Q: What does hybrid DFT (HSE06) give for LaCo2NiCu2 (Cccm) (remark: doubtful: it includes the strain energy of another functional's geometry)?
A: The ΔH_mix relative to LaNi3Cu2 (P6/mmm) and LaCo3Cu2 (P6/mmm) is -27.82 meV per atom.